GaN(10-10) with one NH2 on each top Ga and one H on each top N, after adsorption of 6.1 HF per nm², surface area of 0.99 nm² per cell; r2SCAN+rVV10 (remark: from a provisional projection); mean F-Ga ICOHP for added F bonded to 1 Ga: -6.01 eV; average F–Ga ICOBI of added F atoms coordinated to 1 Ga: 0.53